With r2SCAN molecular dynamics, we obtain for one impact of a neutral 15 eV Ar atom on bare W(110) slab (normal incidence, aimed 0.1 Å from the topmost W atom, impact parameters 0.10 Å to top-layer W and 1.48 Å to W lying 2.1 Å below the top, slab temperature 0 K, depth measured from the topmost host atom (negative above it)) (remark: one trajectory, not a mean) a kinetic energy of the slab (at 1.3 fs) of 0.00 eV, a kinetic energy of the slab (at 8.9 fs) of 0.00 eV, a kinetic energy of the slab (at 16.6 fs) of 0.00 eV, a kinetic energy of the slab (at 24.3 fs) of 0.00 eV, a kinetic energy of the slab (at 34.8 fs) of 0.87 eV and a kinetic energy of the slab (at 36.4 fs) of 1.67 eV.
Calculations on one impact of a neutral 6.8 eV Xe atom on bare Pt(111) slab (incident at 30° from the normal, on a line that passes 0.53 Å from Pt at the top and 0.58 Å from Pt 2.3 Å below the top, slab at 0 K, depths below the host's highest atom, negative above it) with r2SCAN molecular dynamics (remark: one trajectory, not a mean) yield a kinetic energy of the slab (at 1.3 fs) of 0.00 eV, a kinetic energy of the slab (at 24 fs) of 0.00 eV, a kinetic energy of the slab (at 44.4 fs) of 0.00 eV, a kinetic energy of the slab (at 65 fs) of 0.00 eV, a kinetic energy of the slab (at 86.6 fs) of 0.07 eV and a kinetic energy of the slab (at 107.6 fs) of 1.48 eV.
With r2SCAN molecular dynamics, we obtain for one impact of a neutral 12 eV He atom on pristine Si(100) in the p(2×2) asymmetric-dimer structure (incident along the normal, aimed at a point 0.1 Å from the middle of the widest gap between the top atoms, on a line that passes 2.00 Å from Si 1.4 Å below the top and 0.10 Å from Si 2.7 Å below the top, slab at 0 K, depths below the host's highest atom, negative above it) (remark: one trajectory, not a mean) a kinetic energy of the slab (at 19.4 fs) of 3.28 eV, a kinetic energy of the slab (at 23 fs) of 2.84 eV, a kinetic energy of the slab (at 26.4 fs) of 2.22 eV, a kinetic energy of the slab (at 29.8 fs) of 1.79 eV, a kinetic energy of the slab (at 33.2 fs) of 1.58 eV and a kinetic energy of the slab (at 36.5 fs) of 1.51 eV.